DFT results

Formula & Symmetry & Method & B0 [GPa] \\
\hline
PtPdFe₂Ti₄Sb₄ & I-4 & MACE-MPA-0 (machine-learned potential) & 150 \\
HfSnTe2 & P4mm & rev-vdW-DF2 & 40 \\
intermetallic Pd₈In & I4/mmm & r2SCAN & 175 \\
intermetallic AuAg₄In & P3m1 & PBEsol & 108 \\